Computed values

compound	symmetry	system	functional	remark	result
Ru(cyclo[CCHCHCHCH]) adsorbed on Al/Ru-terminated RuAl(110)	-	-	rev-vdW-DF2	an adsorbate's ring lies on the surface, and has nearly left its metal	shortest bond from adsorbate Ru to surface Ru 2.40 Å; shortest bond from adsorbate Ru to surface Al 2.51 Å; shortest bond from adsorbate C to surface Al 2.28 Å; shortest bond from adsorbate C to surface Ru 2.25 Å; Ru-C bond length within the adsorbate 1.95 Å; longest C-C bond length within the adsorbate 1.49 Å
aqueous InF2(H2O)-OIn(OH)2(H2O) + HF + H3O⁺ reaction (In–O cleavage, In2O3 cluster model)	-	3 additional H2O treated explicitly, pre-associated etchant at 1 mol dm⁻³, initial addition of the new group to the metal as an alternative to the lowest route found	LC-ωPBE-D3(BJ)/SMD//B3LYP-D4	this method missed its lab check; the metal has fewer neighbors than in many solids, so may react far more easily than its film; the metal may hold too few waters; ωB97M-V's barriers on metals are below measured ones; forms with a further bridge, which can be much lower, were left out	Gibbs energy barrier at 25 °C (largest rise from the reactants or any minimum reached first) 50.0 kJ/mol
m-hafnium oxide	-	Rh in an interstitial position (Rh_i), charge +2, spin 1/2, about Ci symmetry, nucleus: Hf with 7 O at 2.04 to 2.25 Å and 1 Rh at 2.57 Å, 2.57 Å from the atom with the most spin, mean of 2 alike	HSE06	hardly checked against measurements for such a metal; the isotropic part lacks core polarization	principal ¹⁷⁷Hf hyperfine value (smallest in size) -1.60 MHz; principal ¹⁷⁷Hf hyperfine value (middle in size) -2.75 MHz; principal ¹⁷⁷Hf hyperfine value (largest in size) -3.35 MHz
aluminum nitride	P63mc, no. 186	ordered B-for-Al substitution (1 per 8 Al sites), wurtzite phase, neutral Al7BN8 cell with P3m1 symmetry, sheared on the (10-10) plane in the [-12-10] direction, all other stresses relaxed to zero	r2SCAN	the structure may change to another form before the highest stress	strain energy (at 16.5% shear strain) 91.7 meV/atom; strain energy (at 20% shear strain) 126.0 meV/atom; strain energy (at 23.5% shear strain) 162.2 meV/atom
cyclo[C(CH2)CHCCHCH]* → cyclo[C(CH2)CCCHCH]* + H* step on D0₂₃-ZrAl3(110) (Al termination)	-	-	harmonic transition-state theory on rev-vdW-DF2	this method missed its lab check on barriers	log10 of the forward rate constant in s⁻¹ (200 °C) 5.6; log10 of the forward rate constant in s⁻¹ (300 °C) 6.9; log10 of the forward rate constant in s⁻¹ (400 °C) 7.8; log10 of the backward rate constant in s⁻¹ (300 °C, per site at unit coverages) 4.9
a-InGaZnO4	-	O atom (bonded to 1 In, 1 Ga and 2 Zn; 3.56 Å from the defect) at an O vacancy (charge +2; the missing O was bonded to 1 In, 1 Ga and 2 Zn; nearest metals Zn at 1.9 Å, Ga at 2.0 Å, Zn at 2.4 Å, In at 2.5 Å and Ga at 3.2 Å)	r2SCAN	not checked against measurements; a learned potential made the glass; without the cell's charged background, about 0.2 eV higher per unit of positive charge; with the core hole its sign may differ	initial-state O 1s binding-energy shift (relative to its element's mean in the defect-free film) -0.13 eV; initial-state O 1s binding-energy shift (relative to the same atom without the defect) 0.09 eV
amorphous Si40O40N18C10H14 cell representing SiOCN with 11 at.% H	-	reaction Si-C + HBr → Si-Br + H-C of one molecule with one Si-C bond, at one 1.86 Å bond picked as typical, with the attacked Si bonded to 2 O, 1 N and 1 C, and the leaving C to 2 H and 2 Si at angles of 109°, 110° and 112° to the bond, with the molecule beside it, before it reacts	r2SCAN+rVV10	the glass is a bond-switching model	distance from the attacked Si to the leaving C 1.86 Å; distance from the attacked Si to the molecule's Br 4.23 Å; distance from the molecule's Br to the transferred H 1.43 Å; distance from the leaving C to the transferred H 5.60 Å
clean Si(001)-2×1	-	band of the wag of GeH2 bonded to Ge (mixed with the wag of H bonded to Ge and Si; the higher in wavenumber of 2 such; one mode per cell) at the reacting site after the step Ge2H6(g) → Ge2H5* + H* (at the two atoms of one dimer (bare Si and bare Ge)), 2.4 nm² cell	r2SCAN+rVV10	the product may have lower forms	share of the named motion in the band 38 %